DFT results

r2SCAN+rVV10 gives tetragonal P42/nmc HfO2 with Ba and W substituting 3.12% and 3.12% of the cations, respectively (stress-free, Hf30BaWO64 SQS supercell, one configuration) (remark: the tetragonal cell is distorted, and is tetragonal only on average) an average Bader charge of Ba of 1.53 e, an average Bader charge of Hf of 2.73 e, an average Bader charge of W of 3.11 e and an average Bader charge of O of -1.35 e.